Computed values

| Crystal | System | Method | Remark | Result |
|---|---|---|---|---|
| O vacancy near the amorphous Al2O3/amorphous InGaZn4O7 interface | 2.1 Å into the amorphous Al2O3 from interface 2, at a site bonded to 3 Al | HSE | one site in one model; a metastable level; not converged with the cell's size; this method missed its lab check | transition level above valence band of amorphous InGaZn4O7 (+1/0) 2.15 eV; transition level below conduction band of amorphous InGaZn4O7 (+1/0) 0.32 eV; transition level above valence band of amorphous Al2O3 (+1/0) 2.13 eV; transition level below conduction band of amorphous Al2O3 (+1/0) 3.31 eV |
| interstitial H near the interface of amorphous HfO2 on amorphous InGaZn4O7 | 1.6 Å into the amorphous InGaZn4O7 from interface 2, bonded to 1 O at charge +1, bonded to 1 Hf + 2 Zn at charge -1 | r²SCAN | one site in one model; one charge is only metastable; its depth differs with its charge; the same calculation in HSE06 missed its lab check | transition level above valence band of amorphous InGaZn4O7 (+1/-1) 2.80 eV |